crystal  space group  system  measured  theory  remark  result
Ga₃Al₃P₄As₂  Cm  germanium at the gallium position (GeGa) (site 3 of 3), substitution level 1/9  -  r2SCAN+D3(BJ)-ATM  -  computed largest energy gap near the Fermi level 1.035 eV; computed HOMO-LUMO gap 0.000 eV
InGa₄As₅  I4̄m2  tellurium at the arsenic position (TeAs) (site 2 of 3), substitution level 1/15  Ga0.8In0.2As (alloy, F-43m): band gap 1.13 eV (film, 300 K, direct; epitaxial single crystal on (100) GaAs, n = 1e17-1e18 cm-3, electroreflectance)  HSE06  -  computed largest energy gap near the Fermi level 0.765 eV; computed HOMO-LUMO gap 0.000 eV
CrFe₂AlC  P4/mmm  osmium at the iron position (OsFe), substitution level 1/12  -  r2SCAN  -  a-axis lattice constant 3.804 angstrom; lattice constant c 3.935 angstrom; ⟨dNN⟩ (dopant site, 2-fold coordination) 2.005 angstrom; atomic volume change ΔΩ/Ω0 1.810 %
orthorhombic silver indium diselenide(100) surface  -  thickness t = 14.6 Å  -  optB88-vdW  doubtful: it includes the strain energy of another functional's geometry  surface energy per unit area 0.40 J/m²
Ga₇AlN₆P₂  P3m1  tin at the phosphorus position (SnP) (next to 1 Al and 3 Ga), substitution level 1/8  -  r2SCAN  -  mean density of states in a window of roughly ±0.4 eV centred on EF 0.070 states/eV per atom
Ag₂Al₆AsP₃Te₄  Fmm2  -  -  HSE06  -  effective mass of electrons 0.39 m_0
Cs2PbBrI3  Immm  (010) surface, 9.3 Å film  -  HSE06  -  computed bandgap 2.90 eV
CsVCl6  C2/m  (010) surface, 10.3 Å film  -  HSE06  -  mean distance to the closest neighbouring atom 2.413 angstrom; slab thickness d between the centres of the outermost atoms 10.57 angstrom; minimum atomic pair distance r_min 2.209 angstrom
HfSiO4  I41/amd  Au substituting for Hf, 1 in 8  -  PBEsol  -  net spin magnetization integrated over the cell 1 Bohr magnetons; maximum spin magnetic moment on a single atom 0.308 Bohr magnetons
Ti2S3  P-31c  neutral S interstitial, 40-atom cell  -  BEEF-vdW  -  mean density of states in a window of roughly ±0.4 eV centred on EF 0.559 states/eV per atom
La₂PAs(112̄0) surface  R3̄m  thickness t = 4.3 Å  -  r2SCAN  -  mean distance to the closest neighbouring atom 2.794 angstrom; slab thickness d between the centres of the outermost atoms 2.022 angstrom; minimum atomic pair distance r_min 2.767 angstrom
SrMnTeO₆(112̄0) surface  P312  thickness t = 7.6 Å  -  HSE12  -  electron affinity 4.32 eV
Ga₄Al₄As₇Sb  Cm  neutral aluminum vacancy (VAl) (site 4 of 4), 32-atom supercell, referenced to the pure elements  -  MACE-MPA-0 (machine-learned potential)  -  energy of formation 3.05 eV
Hf2Ti2SnS10  C2/m  sheet, 1 layer  -  r2SCAN+D3(BJ)  -  mean distance to the closest neighbouring atom 2.465 angstrom; separation of the outermost nuclei along the surface normal 2.992 angstrom; a-axis lattice constant 3.558 angstrom; lattice parameter b 30.97 angstrom
AgBO₂ (silver metaborate)  C2/c  (001) face, thickness t = 9.5 Å  -  HSE12  -  computed Eg^dir 4.033 eV
Ti₂TaAl₃(010) surface  Cmmm  thickness t = 17.8 Å  -  r2SCAN+SOC  -  E_vac − EF 4.00 eV
MgLaGa₂Al(100) surface  I4̄m2  thickness t = 10.8 Å  -  r2SCAN  -  computed bandgap 0.00 eV
MgCuP  P6̄2m  -  -  PBEsol  without LO-TO splitting  maximum zone-center phonon frequency (no LO-TO splitting) 333 1/cm
Be₂Ru(101̄0) surface  P6₃/mmc  thickness t = 11.2 Å  -  r2SCAN  -  mean density of states in a window of roughly ±0.2 eV centred on EF 0.658 states/eV per atom
TiTaW₁₄  Cmmm  neutral tungsten vacancy (VW) (site 3 of 6), 32-atom supercell  -  r2SCAN  -  mean density of states in a window of roughly ±0.4 eV centred on EF 0.489 states/eV per atom
thortveitite-type YDS  -  copper at the silicon position (CuSi), substitution level 1/6  -  HSE06  -  a-axis lattice constant 6.904 angstrom; lattice parameter b 9.025 angstrom; lattice constant c 4.770 angstrom; ⟨dNN⟩ (dopant site, 4-fold coordination) 1.781 angstrom; atomic volume change ΔΩ/Ω0 1.536 %
NaTaN₂(110) surface  I4̄2d  thickness t = 15.0 Å  -  HISS  doubtful: it includes the strain energy of another functional's geometry  surface energy per unit area 2.07 J/m²
ZrTa₂WC₄  I4̄m2  neutral tungsten vacancy (VW), 32-atom supercell, referenced to the pure elements  -  vdW-DF-cx  doubtful: it includes the strain energy of another functional's geometry  energy of formation 3.00 eV
BiIn₂SbTe₆  Cm  neutral antisite tellurium on the indium sublattice (TeIn) (site 2 of 2), 30-atom supercell, referenced to the pure elements  -  HSE06+D3(BJ)  doubtful: it includes the strain energy of another functional's geometry  energy of formation 1.56 eV